Computed values

[LDA] TlCs2Cl5 in I4mm, +0.75% axial strain in the [110] direction: m_e* = 0.46 mₑ
[rev-vdW-DF2] Al3PtIr2 in P4/mmm: elastic tensor component C33 = 254.5 GPa, elastic tensor component C44 = 99.14 GPa, ν (Hill average) = 0.318, isotropic aggregate V_P = 5.093 km/s, transverse sound velocity v_t of the polycrystalline aggregate = 2.634 km/s, Debye temperature from elastic constants = 364.4 K
[HSE12s] TaRuPb2O6 in P4/mmm, biaxially strained by +2% in the (110) plane: net spin moment = 0.10 μ_B/atom
[TASK] AlPtMnTi in F-43m: hole eff. mass (directional harmonic avg.) = 0.460 mₑ